| compound | symmetry | case | theory | remark | result |
|---|---|---|---|---|---|
| PbFCl-type CaHCl | P4/nmm | Se substituting for Cl, 1 in 16 | r2SCAN+D3(BJ)-ATM | - | M_tot per cell 1 μB; largest local magnetic moment (spin contribution) 0.564 μB |
| MgHg2Te3 | P3m1 | neutral Mg vacancy (site 1 of 2), 48-atom cell | r2SCAN+D3(BJ) | doubtful | M_tot per cell 0.443 μB; largest local magnetic moment (spin contribution) 0.059 μB |
| monoclinic ordered In0.125Al0.875N | Pm | neutral N vacancy defect (Vac_N) (site 3 of 8), 32-atom simulation cell | r2SCAN meta-GGA | doubtful: the moment doesn't fit the electron count, so bands are partly filled on this k-mesh | M_tot per cell 0.750 μB; largest local magnetic moment (spin contribution) 0.032 μB |
| beta-cristobalite SiO2 | I-42d | Re substitutional on Si (Re_Si), substitution level 1/16 | r2SCAN meta-GGA | - | M_tot per cell 1 μB |
| monoclinic Cs2PtP2 | C2/c | Se substitutional on P (Se_P), substitution level 1/12 | DFT (PBEsol) | - | M_tot per cell 1 μB; largest local magnetic moment (spin contribution) 0.298 μB |
| rhombohedral Sc3In2Al3N8 | R3m | Cd substitutional on In (Cd_In) (site 2 of 2), doped with 25% cadmium | r2SCAN+D3(BJ) | doubtful | M_tot per cell 0.430 μB; largest local magnetic moment (spin contribution) 0.409 μB |
| monoclinic Sr4PSbI2 | P2/m | Sn substitutional on Sb (Sn_Sb), substitution level 1/4 | TASK | - | M_tot per cell 0.986 μB; largest local magnetic moment (spin contribution) 0.380 μB |
| trigonal La2H2Cl3I | P3m1 | S substitutional on Cl (S_Cl) (site 2 of 3), substitution level 1/12 | r2SCAN+D4 | - | M_tot per cell 1 μB; largest local magnetic moment (spin contribution) 0.728 μB |
| monoclinic Zn3Ta2O8 | C2/c | Cu substitutional on Zn (Cu_Zn) (site 2 of 2), substitution level 1/6 | DFT (PBEsol) | - | M_tot per cell 1 μB; largest local magnetic moment (spin contribution) 0.596 μB |
| cubic HfTiMoCo | F-43m | Fe substitutional on Co (Fe_Co), substitution level 1/8 | r2SCAN meta-GGA | doubtful | M_tot per cell 3.232 μB |
| orthorhombic Zr2TiSiO8 | Cmm2 | Nb substitutional on Ti (Nb_Ti), substitution level 1/4 | DFT (PBEsol) | - | M_tot per cell 1 μB; largest local magnetic moment (spin contribution) 0.355 μB |
| beta-HfMo2O8 | C2/c | V substituting for Mo, 1 in 8 | HLE16 | - | M_tot per cell 0.999 μB; largest local magnetic moment (spin contribution) 0.832 μB |
| BaMg2S3 | Immm | neutral Ba vacancy, 30-atom cell | r2SCAN+D3(BJ)-ATM | doubtful | M_tot per cell 1.926 μB |
| monoclinic Rb2LiAsO4 | P2_1 | Sr substitutional on Rb (Sr_Rb) (7-fold site), substitution level 1/8 | DFT (PBEsol) | doubtful: it relaxed to a cell whose proportions differ from the given one's by over 8% | M_tot per cell 1 μB; largest local magnetic moment (spin contribution) 0.232 μB |
| rhombohedral ordered InP0.375As0.625 | R3m | neutral As vacancy defect (Vac_As) (site 5 of 5), 48-atom simulation cell | DFT (PBEsol) | doubtful | M_tot per cell 0.332 μB; largest local magnetic moment (spin contribution) 0.035 μB |
| monoclinic ZrS3 | P2_1/m | Cu substitutional on S (Cu_S) (site 1 of 3), substitution level 1/24 | r2SCAN+D3(BJ) | doubtful | M_tot per cell 0.333 μB; largest local magnetic moment (spin contribution) 0.032 μB |
| hexagonal diamond Si | P63/mmc | Co substituting for Si, 1 in 36 | DFT (PBEsol) | doubtful: the moment doesn't fit the electron count, so bands are partly filled on this k-mesh | M_tot per cell 0.500 μB; largest local magnetic moment (spin contribution) 0.222 μB |
| tetragonal HfTiN2O | I4mm | vanadium substitutional on Ti, substitution level 1/5 | SOGGA11 | doubtful: the moment doesn't fit the electron count, so bands are partly filled on this k-mesh | M_tot per cell 0.778 μB; largest local magnetic moment (spin contribution) 0.597 μB |
| monoclinic Y2OS2 | P2_1/c | I substitutional on S (I_S) (5-fold site), substitution level 1/16 | DFT (PBEsol) | doubtful: the moment doesn't fit the electron count, so bands are partly filled on this k-mesh | M_tot per cell 0.849 μB; largest local magnetic moment (spin contribution) 0.037 μB |
| chalcopyrite CuAlS2 | - | Hg substitutional on Cu (Hg_Cu), doped with 6.25% mercury | r2SCAN meta-GGA | - | M_tot per cell 1 μB; largest local magnetic moment (spin contribution) 0.274 μB |
| tetragonal MgHgZn2S4 | I-42m | Cu substitutional on Hg (Cu_Hg), substitution level 1/4 | HSE06 hybrid DFT | doubtful | M_tot per cell 1 μB |
| Ga5AlP3As3 | P3m1 | neutral As vacancy (site 1 of 3), 36-atom cell | DFT (PBEsol) | doubtful | M_tot per cell 0.500 μB; largest local magnetic moment (spin contribution) 0.046 μB |
| tetragonal perovskite SrHfO3 | - | Zr substitutional on Sr (Zr_Sr), substitution level 1/8 | r2SCAN meta-GGA | - | M_tot per cell 2 μB; largest local magnetic moment (spin contribution) 0.939 μB |
| PbSb2O6-type MnSb2O6 | - | neutral antisite Mn on the Sb sublattice (Mn_Sb), 27-atom simulation cell | r2SCAN+rVV10 | - | M_tot per cell 17 μB; largest local magnetic moment (spin contribution) 4.375 μB |
| monoclinic Mn2SCl2 | C2/m | Fe substitutional on Mn (Fe_Mn), substitution level 1/12 | r2SCAN meta-GGA | - | M_tot per cell 1 μB; largest local magnetic moment (spin contribution) 4.464 μB |
| trigonal In6P4AsSb | P3m1 | neutral antisite Sb on the In sublattice (Sb_In) (site 5 of 6), 36-atom simulation cell | rSCAN | doubtful | M_tot per cell 0.000 μB |
| NaAlPb2O6 | R3 | neutral Al-on-Pb antisite (site 2 of 2), 40-atom cell | HLE17 | - | M_tot per cell 1 μB; largest local magnetic moment (spin contribution) 0.265 μB |
| zircon-type ScVO4 | I4_1/amd | La substitutional on vanadium (La_V), doped with 25% lanthanum | r2SCAN meta-GGA | - | M_tot per cell 2 μB; largest local magnetic moment (spin contribution) 0.853 μB |
| monoclinic SrNb2V2O11 | Cm | Hf substitutional on vanadium (Hf_V) (site 1 of 2), substitution level 1/4 | MGGAC | - | M_tot per cell 0.998 μB; largest local magnetic moment (spin contribution) 0.716 μB |
| enargite-type Cu3PS4 | - | Te substitutional on Cu (Te_Cu) (site 1 of 2), substitution level 1/12 | mBEEF | - | M_tot per cell 0.999 μB; largest local magnetic moment (spin contribution) 0.344 μB |
| rhombohedral Sb2Te3 | R-3m | Mn substitutional on Sb (Mn_Sb), substitution level 1/14 | r2SCAN+rVV10 | doubtful: the moment doesn't fit the electron count, so bands are partly filled on this k-mesh | M_tot per cell 4.444 μB; largest local magnetic moment (spin contribution) 4.465 μB |
| trigonal UV2O6 | P-31m | neutral Kr interstitial (Kr_i), 27-atom simulation cell | rVV10+U | - | M_tot per cell 10 μB; largest local magnetic moment (spin contribution) 1.245 μB |